Q: What does HSE06 give for the (11-20) surface of CdHgSSe (R3m) (4.2 Å film)?
A: The electron affinity is 3.68 eV.

Q: What does r2SCAN give for the (100) surface of GaAlAs2 (Pmn21) (4.0 Å film)?
A: The mean distance to the nearest neighbour is 2.386 Å, the distance between the film's outermost nuclei is 2.462 Å and the shortest distance between two atoms is 2.385 Å.

Task: estimate the Stillinger-Weber (force field) result for Hg2Zn8SeS5Te4 (R3m).
Answer: elastic constant C44 22.43 GPa and highest zone-centre vibration of the computed cell 440.8 cm⁻¹

Q: What does PBE give for the (101̄0) face of Pb₆S₅Se (P3̄m1) (11.1 Å thick film)?
A: The mean distance to the nearest neighbour is 2.788 Å, the distance between the film's outermost nuclei is 9.650 Å and the shortest distance between two atoms is 2.674 Å.

Task: estimate the PBEsol result for Cd replacing Al in MnFe₂Al intermetallic (Immm) (+0.75% (100) biaxial strain ({110} of the parent cubic lattice), 1 out of 8 replaced).
Answer: substitution energy 3.11 eV

Experiment gives Ga2O3 (C2/m) a formation enthalpy of -1080 kJ/mol, or -2.239 eV/atom (298 K).
Task: estimate the PBEsol result for Ga2O3 (R-3).
Answer: energy of formation -1.89 eV/atom

Q: What does PET-OMat-S (machine-learned potential) give for ScGe₂SbSe₅ (P3m1) (remark: doubtful: it includes the strain energy of another functional's geometry)?
A: The energy of formation is -0.62 eV/atom.

Q: What does HSE06@PBE give for a nanosheet of ordered GaTe₀.₅Se₀.₅ (R3m) (1-layer) (remark: doubtful)?
A: The electron affinity is 3.90 eV.